According to r²SCAN, CaRuSb (calcium ruthenium antimonide) in P4/nmm, No. 129 has an elastic shear modulus of 40 GPa and a Young's modulus E of 102 GPa.
At the r2SCAN+rVV10 level, NaTh2Ga2Ge2N2 in R-3m shows an elastic shear modulus of 44 GPa and a Young's modulus E of 106 GPa.
At the r²SCAN level, LiAgSe (lithium silver selenide) in F-43m, No. 216 shows an elastic shear modulus of 18 GPa and a Young's modulus E of 47 GPa.
According to r2SCAN+rVV10, LiInSe2 (lithium indium selenide) in Pna2_1, No. 33 has an elastic shear modulus of 14 GPa and a Young's modulus E of 38 GPa.
At the r²SCAN level, La3CuO2S3 in Pnma shows an elastic shear modulus of 45 GPa and a Young's modulus E of 116 GPa.
At the r²SCAN level, Pd2IrSiTe2 in Pnma shows an elastic shear modulus of 44 GPa and a Young's modulus E of 118 GPa.
At the r²SCAN level, SrLa12Sn2TcO24 in R-3, No. 148 shows an elastic shear modulus of 38 GPa and a Young's modulus E of 102 GPa.
According to r²SCAN, TiZnSb (titanium zinc antimonide) in P4/nmm, No. 129 has an elastic shear modulus of 52 GPa and a Young's modulus E of 131 GPa.